Simulation summary

Compound & Symmetry & Functional & Formation enthalpy [eV atom⁻¹] \\
\hline
hexagonal Mg2Ca3Te5 & P63/mmc, #194 & r²SCAN+rVV10 & -1.5 \\
hexagonal CoY3Si4 & P-62c, #190 & r²SCAN & -0.7 \\
monoclinic Al3Na4HSi3O14 & Cc, #9 & r²SCAN & -2.6 \\
La7Ni8AuO16(O2)8 & P1 & r²SCAN+U & -1.7 \\
tetragonal AgCuPd2 & P4/mmm, #123 & r²SCAN & 0.0 \\
Pd3CuIn4 & Im-3m & r²SCAN+rVV10 & -0.4 \\
triclinic MoAlGa6In8F32 & P-1, #2 & r²SCAN & -2.6 \\
trigonal Nb6Li5KO12 & P-3m1, #164 & r²SCAN & -2.6 \\
orthorhombic RbLi6B2O6F & Pnma, #62 & r²SCAN & -2.5 \\
tetragonal PdNiSr2B2N2 & P-4m2, #115 & GGA-PBEsol & -0.9 \\
monoclinic Al2Zn2Se5 & P21, #4 & HSEsol & -0.9 \\
monoclinic In2Se5 & Cc, #9 & r²SCAN+rVV10 & -0.5 \\